Within r²SCAN+SOC, U2MoWN8 (space group I4/mmm) is found to have a cell volume per atom of 10.9 Å3/atom.